Simulation summary

According to r²SCAN, PtCuZn3Sn2 (P63/mmc) has an electrons per atom (filled shells, Pt 5d) of 9.1, a band centre from the Fermi level (filled shells, Pt 5d) of -4.21 eV, an electrons per atom (filled shells, Cu 3d) of 9.8, a band centre from the Fermi level (filled shells, Cu 3d) of -3.90 eV, an electrons per atom (filled shells, Zn 3d) of 10 and a band centre from the Fermi level (filled shells, Zn 3d) of -8.00 eV.
According to r2SCAN+U, Tl₂CdMoF₆ (Fm-3m, #225) has a sizes of spin moments (with spin-orbit coupling, Mo) of 1.79 μB and a net spin moment (with spin-orbit coupling) of 3.32 μB per formula unit.
According to r2SCAN+rVV10, BaAg2SiSe2S2 (Fmm2) has an energy above hull of 15 meV/atom, a cohesive energy of 4.11 eV/atom and a density of 5.19 g/cm³.
At the r2SCAN+U shifted to the HSE06 gap level, Ni₂PdF₆ (P4₂/mnm, #136) shows a refractive index at long wavelengths of 1.62, an electronic permittivity of 2.64, a refractive index at 589 nm of 1.64, a birefringence at long wavelengths of 0.028, a birefringence at 589 nm of 0.029 and a Abbe number of 41.
According to r²SCAN, Ru₃IrO₈ (Immm, #71) has an elastic constant (C44) of 29.3 GPa, an elastic constant (C55) of 120 GPa and an elastic constant (C66) of 125 GPa.
According to r²SCAN, HfRhPtAl (I-4m2, #119) has an interband ε2 (0.5 eV) of 43, an interband ε2 (0.75 eV) of 30, an interband ε2 (1 eV) of 27, an interband ε2 (1.25 eV) of 25, an interband ε2 (1.5 eV) of 23 and an interband ε2 (2 eV) of 23.
At the r2SCAN+rVV10 shifted to the HSE06 gap level, CsCaInS3 (Cmcm) shows a refractive index at long wavelengths of 2.07, an electronic permittivity of 4.27, a refractive index at 589 nm of 2.15, a birefringence at long wavelengths of 0.074, a birefringence at 589 nm of 0.085 and a Abbe number of 17.
According to r2SCAN+rVV10, Tl₅Nb₂S₄Br₉ (Immm, #71) has a formation energy of -0.98 eV/atom.
At the r2SCAN+rVV10 level, K₂AgEuCl₆ (R-3m, #166) shows a volume of 29.8 Å³/atom.
At the r²SCAN level, Ba₂Ge₅N₈ (Pmn2₁, #31) shows an electrons per atom (filled shells, N 2p) of 4.4 and a band centre from the valence band top (filled shells, N 2p) of -2.86 eV.
At the r2SCAN+rVV10 level, BiRuO₅ (P1, #1) shows a mean electron effective mass of 2.60 m_e.
At the r²SCAN level, Mg₂AgAu₄In (R-3m, #166) shows an electrons per atom (filled shells, Ag 4d) of 9.9, a band centre from the Fermi level (filled shells, Ag 4d) of -4.80 eV, an electrons per atom (filled shells, Au 5d) of 9.8, a band centre from the Fermi level (filled shells, Au 5d) of -4.92 eV, an electrons per atom (filled shells, In 5s) of 1.4 and a band centre from the Fermi level (filled shells, In 5s) of -6.28 eV.